Simulation summary

- Li$_{4}$Sr$_{3}$SnPbN$_{6}$ (Cm, monoclinic): r2SCAN+rVV10 m$_{e}$* 0.26 m_e
- NaSbTe$_{2}$ (P4mm, tetragonal): TASK (remark: doubtful: the gap is so narrow that the bands may be inverted) m$_{e}$* 0.06 m_e